First-principles data

Formula	Space group	System	Theory	Remark	Result
Pt5Cu3	P1	Zn substituting for Pt (site 4 of 5), 1 in 15	HSE06 hybrid DFT	-	electronic density of states near the Fermi level (within about 0.4 eV) 0.509 states/eV per atom
MgZrPdZn (110) surface	F4̄3m, cubic	4.6 Å thick film	HSE06 hybrid DFT	doubtful: it includes the strain energy of another functional's geometry	surface energy 1.42 J/m^2
Pt₅SSe₈Te	P3m1, trigonal	neutral antisite S on the Pt sublattice (site 1 of 5), 45-atom cell, μ_i = μ_i(pure element)	rVV10	-	energy of formation 1.71 eV
HfTiMnRh	P4mm, tetragonal	-	PET-OMat-S (machine-learned potential)	-	bulk modulus 176 GPa
HfZr₃P₄	P3m1, trigonal	neutral P vacancy (site 4 of 4), 32-atom supercell	HSE06 hybrid DFT	-	electronic density of states near the Fermi level (within about 0.4 eV) 0.320 states/eV per atom
Na₂TiO₃	C2/c, monoclinic	-	DFT-LDA	-	theoretical band gap E_g 3.67 eV
AgAuGa2Se4	I-4	Si substituting for Ga (site 1 of 2), 1 in 10	vdW-DF-cx	-	theoretical widest DOS gap near the Fermi level E_F 0.273 eV; theoretical E_LUMO − E_HOMO 0.000 eV
Ti3Al	P63/mmc	Ir substituting for Al, 1 in 6	rSCAN	doubtful: it includes the strain energy of another functional's geometry	substitution energy -0.05 eV